DFT results

Task: estimate the r²SCAN+rVV10 result for one Li adatom on unsupported graphene with a double vacancy whose 4 dangling bonds are each capped by one H (at its landing site).
Answer: Bader charge of Li 0.92 e and shortest Li-C distance 2.19 Å